NiRh3 (space group P63/mmc) by r²SCAN -> largest atomic moment 1.07 μB, magnetisation 0.70 T, size of the spin polarisation at Fermi level 26 %, lead of parallel spins over the best other order 55 meV per magnetic atom